Computed values

formula & space group & case & functional & remark & surface energy [J/m²] & experiment \\
\hline
rhombohedral MgPdSn(10-11) surface & R-3m & - & r2SCAN & - & 0.97 & - \\
tetragonal Mg2CuGa4(110) surface & P4/mmm & - & r2SCAN & - & 0.70 & - \\
Sc2BeC2 & I4/mmm & (110) surface & r2SCAN & - & 1.24 & - \\
rhombohedral BaW6Br11Cl3(11-20) surface & R3 & - & r2SCAN & - & 0.19 & - \\
cubic Al4SnTe4(100) surface & Pa-3 & - & r2SCAN & - & 0.40 & - \\
tetragonal CdSbP(001) surface & P41212 & - & r2SCAN & - & 0.42 & - \\
tetragonal scheelite BiVO4 & I41/a & (101) surface & r2SCAN+D4 & - & 0.58 & - \\
cubic Rb2Ba2Mg7Ga4F24(110) surface & Fd-3m & - & r2SCAN & perhaps lowered by a distortion & 0.66 & - \\
D024 ZrPt3 & P63/mmc & (10-10) surface & r2SCAN+rVV10 & - & 2.50 & - \\
orthorhombic MnFe8Rh3(013) surface & Pmmm & - & r2SCAN & - & 2.44 & - \\
tetragonal Hf5Tc3O(001) surface & P4/mmm & - & PBEsol & - & 1.48 & - \\
rhombohedral NiCu5Be7(0001) surface & R3m & nonmagnetic calculation & r2SCAN & - & 2.01 & - \\
Nb5TcNi2B6 & Cm & (100) surface, no spin & r2SCAN & - & 3.19 & - \\
triclinic HgIn6Te4(101) surface & P-1 & - & r2SCAN+rVV10 & - & 0.43 & - \\
hexagonal V3MoN4(20-21) surface & P-6m2 & - & r2SCAN & - & 2.89 & - \\
trigonal ordered K0.5Li0.5ZnAs(10-12) surface & P-3m1 & - & r2SCAN+rVV10 & - & 0.60 & - \\
Y4ZrRh2N & C2/c & (31-1) surface & PBEsol & - & 1.41 & - \\
tetragonal Fe2WO6(201) surface & P42/mnm & - & r2SCAN+U & - & 1.02 & - \\
orthorhombic Cu3Si(001) surface & Pmmn & - & r2SCAN & - & 1.20 & - \\
La2RuN3 & C2/c & (041) surface & r2SCAN+rVV10 & - & 1.28 & - \\
trigonal TiTa2(01-12) surface & P-3m1 & - & r2SCAN+rVV10 & - & 2.78 & - \\
rhombohedral NaAg3In4S8(12-32) surface & R-3m & - & r2SCAN & - & 0.46 & - \\
Sc3Ru4Sn & Im-3m & (310) surface & r2SCAN & - & 2.18 & - \\
Ti2GeO6 & I41/amd & (100) surface & r2SCAN+rVV10 & - & 1.05 & - \\
rhombohedral SbTe4(01-15) surface & R-3m & - & r2SCAN+rVV10 & - & 0.26 & - \\
tetragonal Hf2Ni2Sn(101) surface & P42/mnm & nonmagnetic calculation & r2SCAN & - & 1.80 & - \\
In3O4 & Fd-3m & (100) surface & r2SCAN & - & 0.52 & - \\
hexagonal BaRu3Ge2(11-21) surface & P6/mmm & - & r2SCAN & - & 1.21 & - \\
orthorhombic WRuOs(010) surface & Ama2 & - & r2SCAN & - & 2.84 & - \\
rhombohedral Ru3OsSi4(11-20) surface & R3 & - & r2SCAN & may be polar & 2.40 & - \\
coesite (SiO2) & C2/c & (010) face & r2SCAN & may be polar & 2.57 & SiO2 (phase not stated): mean surface energy = 0.2577 J/m² (powder, filler surface in air, sum of dispersion and polar components, gravimetric wetting measurement) \\
monoclinic Hg2WO4(111) surface & P21/c & - & r2SCAN & - & 0.22 & - \\